Computed values

crystal	system	theory	remark	result
bare Ti(0001)	C atom (in C6H12NSi2; bonded to 3 H and Si; C-Si 1.86 Å) of reacted SiMe3(NHSiMe3) (split into C6H12NSi2 (on Ti) and 7 × H (on Ti)), coverage 0.84 per nm²	r2SCAN ΔSCF on r2SCAN+rVV10 geometries	its lab check passed, but had no case like this; other products may be lower; the hole is probably overscreened in this small cell; a charge-transfer final state, so the main line may lie higher	core-level C 1s binding energy (from the Fermi level, calibrated to one measured line) 284.76 eV
Sr-Ge codoped zincblende GaN with 25% and 25% of the cations replaced, respectively	σ = 0, single SQS configuration, Ga₂₄Sr₁₂Ge₁₂N₄₈	PBEsol	not checked against measurements	lattice constant a 4.744 Å
interstitial H atom near the interface of an Al₂O₃ layer on Ge(001)	4.6 Å into the amorphous Al2O3 from interface 1, the upper (001) face of Ge against Al2O3, bonded to 1 O at charge +1, bonded to 2 Al at charge -1	HISS	one site in one model; shallow levels aren't counted; includes a wider rearrangement of the stack	stable charge across the gap of Ge 1 e
Cu(C₂H₄) on the (101) face of Al/Cu-terminated θ-CuAl₂	-	rev-vdW-DF2	-	net Bader charge on the adsorbate -0.62 e; work function change on adsorption (one adsorbate per 1.41 nm²) -0.37 eV; highest harmonic wavenumber of the adsorbate 3142 cm-1
bulkward diffusion of O at tetragonal-phase MoSi₂(110) (Mo/Si termination)	O overlayer of areal density 9.3 nm⁻² (5 atoms per cell), most weakly held atom penetrating from its optimal site on the surface to its optimal site no more than 2.15 Å beneath it, remainder left adsorbed	RPBE on rescaled rev-vdW-DF2 geometries	not checked against measurements; a whole plane shifted sideways, so it may depend on the slab's size; the highest saddle may be that of a move along the surface; the saddle leads to a state with a displaced host atom; the saddle leads to a state with another adatom moved	overall barrier (without zero-point energy) 0.99 eV
reaction SiH₂Cl₂* → SiH₂Cl* + Cl* on Ni-terminated δ-Ni₂Si(100) (axes b < a < c) precovered with 5.7 CO per nm²	surface cell area 1.05 nm²	r2SCAN+rVV10//rev-vdW-DF2	the same calculation in rev-vdW-DF2 missed its lab check on clean surfaces' barriers; the barrier may be too high, as the path starts above the reactants' lowest state; the saddle has no imaginary mode on a rigid slab; the layer rearranges into a higher form than its reference, and a lower one may exist; the barrier may be too low, as DFT didn't follow the whole path	energy of the transition state relative to the gas-phase reactant -0.49 eV; energy of the transition state less that on the clean surface, both relative to the gas 1.00 eV
amorphous Ga-Zn oxide (Ga:Zn = 1:2)	Zn atom (bonded to 4 O; 3.36 Å from the defect) at interstitial H (charge -1; as H on metal; nearest metals Ga at 1.7 Å, Zn at 1.7 Å, Ga at 2.6 Å, Zn at 2.9 Å and Zn at 3.3 Å)	LAK on r2SCAN geometries	such values missed their lab check; a learned potential made the glass; usually not the lowest form at this charge	quadrupole coupling C_Q of ⁶⁷Zn 15.1 MHz
bare NiSi(010), in the setting Pnma, whose b is the shortest axis	surface Ni atom (bonded to 4 Si, and to N of the adsorbate; 0.2 Å above the adsorbate-free surface's top heavy atom; one of 2 alike) beside intact adsorbed Sn(NMe2)4, coverage 0.44 per nm²	RPBE ΔSCF on r2SCAN+rVV10 geometries	its lab check passed, but had no case like this; the thin slab distorts; the surface is metastable, as it has a lower form; its calibration, in a metal, may not carry over; at best metastable, as a reacted form is lower	core-level Ni 2p3/2 binding energy (from the Fermi level, calibrated to one measured line) 852.97 eV
previously adsorbate-free (110) face of rutile-structure GeO₂ in which 2 bromine atoms take the place of each of 5.6 oxygen atoms per nm²	1.07 nm² surface cell	r2SCAN+rVV10	a rebuilt layer, which a real surface needn't reach; sensitive to the slab's thickness	shift of the vacuum level from the unmodified surface (against the potential deep in the slab) -0.90 eV
an As vacancy with added 2 H near the interface of Al2O3 on cation-terminated In0.5Ga0.5As(001)	2.0 Å into the In0.5Ga0.5As from interface 1, the upper cation-terminated (001) face of In0.5Ga0.5As against Al2O3	HSE06	one site in one model; one charge is only metastable; the passivant doesn't stay bonded at the defect; includes a wider rearrangement of the stack; its depth differs with its charge; this method missed its lab check	transition level above valence band of In0.5Ga0.5As (+5/+4) -0.02 eV; transition level above valence band of In0.5Ga0.5As (+5/+3) -0.52 eV; transition level above valence band of In0.5Ga0.5As (+4/+3) -1.01 eV; transition level above valence band of In0.5Ga0.5As (+2/+1) -0.05 eV
one H2 molecule on free-standing graphene with a divacancy whose 4 rim atoms each carry one H	-	r2SCAN+rVV10	r2SCAN+rVV10 missed its lab check on the few such cases measured	energy relative to the free gas (at the transition state for passing through) 2.60 eV; adsorption energy (in its physisorption well, negative if bound) -0.059 eV; barrier to pass through the sheet from its physisorption well 2.66 eV
Ru(0001) with no preadsorbed species	band of the rock of CH3 bonded to O (2 modes per cell) at the reacting site before the step OMe* → O* + CH3* (earlier: OMe is adsorbed alone), cell area 1.0 nm²	r2SCAN+rVV10	such values missed their lab check in r2SCAN+rVV10	harmonic wavenumber (intensity-weighted mean) 1155 cm-1; harmonic wavenumber with D in place of H 900 cm-1